First-principles data

A (11-20) slab of indium gallium aluminum arsenide InGaAlAs$_3$ [P3m1] (4.1 Å thick layer) was studied in DFT (PBE), where its ionization potential equals 5.20 eV.
Within DFT (PBE), a sheet of CrCoS2Br2 is found to have an ionization potential of 5.78 eV.
Within DFT (PBEsol), a (11-20)-oriented Al$_4$PAs$_2$Sb surface [R3m] (6.1 Å thick layer) is found to have an ionization potential of 5.16 eV.
a (11-20)-oriented ordered Mg$_{0.5}$Cd$_{0.5}$Te surface [P3m1] (4.5 Å thick layer) was studied in HSE06@PBE, where its ionization potential equals 6.24 eV.
a (11-20)-oriented copper indium disulfide surface [P6$_3$/mmc] (3.9 Å thick layer) was studied in DFT (PBE), where its ionization potential equals 5.79 eV. Measurements on CuInS2 (I-42d) find an ionisation energy of 5.05 eV.
Within r2SCAN meta-GGA, a (110)-oriented β-cristobalite silicon(IV) oxide surface [I-42d] (5.3 Å thick layer) is found to have an ionization potential of 7.77 eV. Measurements on SiO2 (amorphous) find an ionisation energy of 9.4 eV.
Within rSCAN, a (100)-oriented tetragonal zirconium oxide sulfide surface [P4/nmm] (9.0 Å thick layer) is found to have an ionization potential of 6.25 eV.
Within DFT (PBE), a (100)-oriented ordered Hf$_{0.5}$Ti$_{0.5}$O$_2$ surface [C2/m] (15.0 Å thick layer) is found to have an ionization potential of 5.96 eV.